| crystal | space group | system | method | result |
|---|---|---|---|---|
| CoSbS$_{4}$ | C2/m | - | r2SCAN+rVV10 | theoretical density 4.345 g/cc; average nearest-neighbor distance 2.322 angstrom; lattice parameter a 11.50 angstrom; lattice parameter b 3.477 angstrom; c-axis length 6.004 angstrom; lattice angle β of the conventional cell 100.3 deg |
| P-AlTi$_{3}$C | - | +1.5% uniaxial strain parallel to [110] | DFT (r2SCAN) | theoretical density 4.158 g/cc; average nearest-neighbor distance 2.256 angstrom; smallest first-neighbour distance of carbon 2.079 angstrom; longest center-to-vertex distance in the C coordination polyhedron 2.094 angstrom; average transverse strain -0.360 % |
| V-Ni-Pt compound VNiPt$_{2}$ | P4/mmm | - | DFT (r2SCAN) | theoretical density 15.23 g/cc; average nearest-neighbor distance 2.663 angstrom; lattice parameter a 3.845 angstrom; c-axis length 3.685 angstrom; Ni-site bond length averaged over the 12 nearest neighbours 2.682 angstrom |
| Mg-Au-Al compound Mg$_{3}$Au$_{4}$Al | P4/mmm | - | DFT (r2SCAN) | theoretical density 10.78 g/cc; average nearest-neighbor distance 2.789 angstrom; lattice parameter a 3.212 angstrom; c-axis length 13.26 angstrom; avg. 1NN shell distance (Au site) 2.924 angstrom |
| ordered AgGaTe$_{1.5}$S$_{0.5}$ | C2 | - | hybrid DFT (HSE06) | theoretical density 5.635 g/cc; average nearest-neighbor distance 2.504 angstrom; lattice parameter a 13.05 angstrom; lattice parameter b 6.301 angstrom; c-axis length 6.168 angstrom; lattice angle β of the conventional cell 116.5 deg |
| PtSe$_{2}$I$_{6}$ | P$\bar{1}$ | - | rVV10 | theoretical density 5.628 g/cc; average nearest-neighbor distance 2.624 angstrom; c-axis length 10.15 angstrom; avg. 1NN shell distance (I site) 2.695 angstrom |
| Ag-Cu-In compound AgCuIn$_{2}$ | I4/mmm | - | DFT (r2SCAN) | theoretical density 8.860 g/cc; average nearest-neighbor distance 2.951 angstrom; lattice parameter a 4.328 angstrom; c-axis length 8.025 angstrom; In-site bond length averaged over the 12 nearest neighbours 2.987 angstrom |
| Ba3Sr2CaF6 | C2/m | - | DFT (r2SCAN) | theoretical density 3.706 g/cc; average nearest-neighbor distance 2.451 angstrom; lattice parameter a 7.667 angstrom; lattice parameter b 13.31 angstrom; c-axis length 6.991 angstrom; lattice angle β of the conventional cell 111.3 deg |